Compound	Space group	System	Functional	Remark	Result
GaN (space group P63mc) doped with 1.2×10²¹ cm⁻³ O (2.78% of the N sublattice)	-	periodic array of neutral dopants, at the undoped r2SCAN lattice	DFT-r2SCAN	not checked against measurements	change from spin-orbit coupling in the Fermi level's depth in the band (undoped host with as many electrons in rigid bands) 0.000 eV
GaN capped with Si3N4 on its polar surfaces	-	N atom (bonded to 2 Si at 1.60 to 1.62 Å with an angle of 144°; 2.8 Å from the defect's centre; 3.5 Å into the amorphous Si3N4 from the interface at the Ga face (0001) of GaN) at an N vacancy (charge -1; 5.1 Å into the amorphous Si3N4 from the interface at the Ga face (0001) of GaN) in a stack	HSE06 ΔSCF	atoms' shifts narrowly missed their lab check; one small model of the interface; includes a wider rearrangement of the stack; includes this model's interface dipole	core-level N 1s binding-energy shift (relative to the mean line inside the GaN without the defect) -2.50 eV
InGaZnO4 (space group R3m) doped with 3.1×10²¹ cm⁻³ Al on 25% of the In sites	-	crystal with Ga and Zn in separate layers, periodic array of neutral dopants, at the undoped r2SCAN lattice, no spin-orbit coupling	HSE06 on r²SCAN geometries	this method missed its lab check	theoretical change in the band gap on doping (between the host-like band edges) 0.014 eV
loss of Br⁻ from RhClBr on gas-phase electron attachment to leave neutral RhCl	-	-	ωB97M-V//ωB97X-D3(BJ)	not checked against measurements	thermochemical threshold energy at 0 K -0.78 eV
single Ge-for-Ru substitution 4.3 Å under the terminating Al plane of RuAl(100)	-	-	RPBE on rescaled rev-vdW-DF2 geometries	the same calculation in rev-vdW-DF2 missed its lab check on pure metals	substitution energy (Ge taken from solid Ge, Ru returned to solid Ru) 0.94 eV
gaseous AlH(nBu)	-	name: butylhydridoaluminium	ωB97M-V//ωB97X-D3(BJ)	not checked against measurements	vertical ionization energy 6.83 eV; vertical electron affinity 0.57 eV; adiabatic electron affinity 1.03 eV; anion vertical detachment energy 1.28 eV
Si–Si bond oxidation in Si(SiH3)2(OH)-SiH3 (Si cluster model) by aqueous HO2⁻	-	4 further explicit waters, etchant at 1 mol/L, multistep oxidation	r²SCAN-D4/SMD//B3LYP-D4	this method missed its lab check	Gibbs energy barrier at 25 °C (largest rise from the reactants or any minimum reached first) 39.8 kJ/mol; log10 of the Eyring rate per bond in s⁻¹ (25 °C, 1 mol/L of etchant) 5.8
the gas-phase reaction Bi(CF3)3 → Bi(CF3)2 + CF3	-	-	ωB97M(2)//PBE0-D3(BJ)	not checked against measurements	bond dissociation enthalpy at 298 K 199.4 kJ/mol
gas-phase dissociation SiF2(OiPr)⁺ → SiF2⁺ + OiPr	-	-	ωB97M-V//ωB97X-D3(BJ)	not checked against measurements	dissociation energy at 0 K 6.05 eV
tetragonal Pt2Si	I4/mmm	jump of one matrix platinum atom into an adjacent vacant platinum site, 2.98 Å jump with fractional vector 0, 0, -0.5	r²SCAN + a wind-force scattering model	this method missed its lab check; the scattering model may not suit this case; the calculated sign isn't robust; its sign is often wrong in transition metals; the jump passes through an intermediate minimum	electron-wind coefficient K, the wind's effective charge times the resistivity (negative if pushed along the electron flow) (current along the jump) 15 μΩ cm
Os	P63/mmc	free-standing 1.9 nm thick (10-10) film, 16 atomic layers, both faces Os-terminated and cut 0.79 Å above the next layer, 300 K, current along [1-210]	PBEsol on rescaled r²SCAN geometries	not checked against measurements; functionals differ widely on its moments	ballistic conductance per width 28.0 G₀/nm; ballistic conductance per cross-sectional area 1.15 ×10¹⁵ S/m²; ratio to the bulk's ballistic conductance per area 0.964; ratio to the bulk's conductivity (at the same constant relaxation time) 0.786
polar orthorhombic (Pca21) HfO2 with V on 12.5% of the cation sites and compensating vacancies on 3.12% of the cation sites	-	stress-free, one quasi-random Hf27V4O64 cell, single domain, axis 1 the long one and 3 along the polarization as counted from fluorite	r²SCAN+rVV10	not checked against measurements	elastic constant C11 279 GPa; elastic constant C22 351 GPa; elastic constant C33 347 GPa; elastic constant C23 124 GPa; elastic constant C13 80 GPa; elastic constant C12 118 GPa
diamond cubic Si	-	Ga_Si-V_Si, charge -1, spin 1, about C3v symmetry	PBEsol on HSE06 geometries	-	net spin on all the Ga atoms 0.01 electrons; net spin on all the Si atoms 1.99 electrons
monoclinic HfO2	-	point defect C_i, net spin 1 μB at charge -1 and 0 μB at charge -2, in a metastable form at charge -1	DFT-r2SCAN	one charge is never the lowest (negative U); the host also self-traps holes; such values missed their lab check	emission width at 0 K (hole capture at charge -2) 0.50 eV
TiSi2	Fddd	C54 structure, axes b < a < c, in biaxial tension in (001), equal strains in the plane, free along its normal	DFT-r2SCAN	-	mean in-plane true stress (at 0.8% biaxial strain) 2.66 GPa; mean in-plane true stress (at 2% biaxial strain) 6.17 GPa; mean in-plane true stress (at 4% biaxial strain) 10.8 GPa; mean in-plane true stress (at 6% biaxial strain) 14.2 GPa; mean in-plane true stress (at 8% biaxial strain) 16.5 GPa; mean in-plane true stress (at 10% biaxial strain) 18.3 GPa
Ba5Ga5Pb	P-6m2	r2SCAN structure	r²SCAN + Boltzmann transport with a constant mean free path	this method missed its lab check; may not be converged	apparent carrier density from the size of the mean Hall coefficient at 295 K 0.729 ×10²² cm⁻³; Hall mobility at 295 K per nm of mean free path 2.29 cm²/(V s)